r²SCAN+rVV10 run on bare Al(111), C atom (bonded to 3 F and C; one of 2 alike) of intact adsorbed hexafluoroacetylacetone (enol), coverage 0.91 per nm² finished: distance from C to its nearest bonded F neighbour = 1.34 angstrom, longest C-F bond distance = 1.36 angstrom, C–C bond length = 1.51 angstrom, vertical distance above the highest heavy atom of the adsorbate-free surface = 3.9 angstrom